Simulation summary

Q: What does binary-encounter-Bethe (BEB) theory on Hartree-Fock orbitals with an ωB97M-V threshold give for gaseous AsH2(SH) (name: (sulfanyl)arsine) (remark: not checked against measurements)?
A: The electron-impact total ionization cross section (TICS) at 10 eV is 0.0614 Å² and the electron-impact total ionization cross section (TICS) at 12 eV is 0.795 Å².

Q: What does binary-encounter-Bethe (BEB) theory on G0W0 levels//ωB97X-D3(BJ) give for gaseous CFI2 (name: fluorodiiodomethyl radical) (remark: not checked against measurements)?
A: The electron-impact total ionization cross section (TICS) at 10 eV is 0.150 Å², the electron-impact total ionization cross section (TICS) at 12 eV is 1.28 Å², the electron-impact total ionization cross section (TICS) at 15 eV is 3.52 Å², the electron-impact total ionization cross section (TICS) at 20 eV is 6.57 Å², the electron-impact total ionization cross section (TICS) at 30 eV is 10.5 Å² and the electron-impact total ionization cross section (TICS) at 50 eV is 13.0 Å².

Task: estimate the binary-encounter-Bethe (BEB) theory on G0W0 levels//ωB97X-D3(BJ) result for gaseous Te(SiH3)2 (name: bis(silyl)tellurium) (remark: not checked against measurements).
Answer: electron-impact total ionization cross section (TICS) at 10 eV 0.502 Å², electron-impact total ionization cross section (TICS) at 12 eV 1.64 Å², electron-impact total ionization cross section (TICS) at 15 eV 4.18 Å², electron-impact total ionization cross section (TICS) at 20 eV 8.12 Å², electron-impact total ionization cross section (TICS) at 30 eV 12.9 Å² and electron-impact total ionization cross section (TICS) at 50 eV 15.2 Å²

Q: What does binary-encounter-Bethe (BEB) theory on G0W0 levels//ωB97X-D3(BJ) give for gaseous WOBr3 (name: tribromooxotungsten) (remark: not checked against measurements)?
A: The electron-impact total ionization cross section (TICS) at 10 eV is 0.179 Å², the electron-impact total ionization cross section (TICS) at 12 eV is 0.728 Å², the electron-impact total ionization cross section (TICS) at 15 eV is 3.48 Å², the electron-impact total ionization cross section (TICS) at 20 eV is 8.19 Å², the electron-impact total ionization cross section (TICS) at 30 eV is 13.9 Å² and the electron-impact total ionization cross section (TICS) at 50 eV is 17.9 Å².

Task: estimate the binary-encounter-Bethe (BEB) theory on G0W0 levels//ωB97X-D3(BJ) result for gaseous MoH(CO)3 (name: tricarbonylhydridomolybdenum) (remark: not checked against measurements).
Answer: electron-impact total ionization cross section (TICS) at 10 eV 0.569 Å², electron-impact total ionization cross section (TICS) at 12 eV 1.47 Å², electron-impact total ionization cross section (TICS) at 15 eV 2.79 Å², electron-impact total ionization cross section (TICS) at 20 eV 5.82 Å², electron-impact total ionization cross section (TICS) at 30 eV 10.4 Å² and electron-impact total ionization cross section (TICS) at 50 eV 14.3 Å²

Q: What does binary-encounter-Bethe (BEB) theory on G0W0 levels//ωB97X-D3(BJ) give for gaseous AlMe2(hmds) (name: (bis(trimethylsilyl)amido)dimethylaluminium) (remark: not checked against measurements)?
A: The electron-impact total ionization cross section (TICS) at 10 eV is 0.186 Å², the electron-impact total ionization cross section (TICS) at 12 eV is 1.38 Å², the electron-impact total ionization cross section (TICS) at 15 eV is 5.39 Å², the electron-impact total ionization cross section (TICS) at 20 eV is 14.8 Å², the electron-impact total ionization cross section (TICS) at 30 eV is 27.4 Å² and the electron-impact total ionization cross section (TICS) at 50 eV is 36.7 Å².

Task: estimate the binary-encounter-Bethe (BEB) theory on Hartree-Fock orbitals with an ωB97M-V threshold result for gaseous CoCl(CO) (name: carbonylchlorocobalt) (remark: not checked against measurements).
Answer: electron-impact total ionization cross section (TICS) at 10 eV 0.0568 Å², electron-impact total ionization cross section (TICS) at 12 eV 0.373 Å² and electron-impact total ionization cross section (TICS) at 15 eV 1.32 Å²